Simulation summary

GaAl3O6 (R-3) by LDA (remark: doubtful: it includes the strain energy of another functional's geometry) -> energy relative to the R3 order 2.896 meV/atom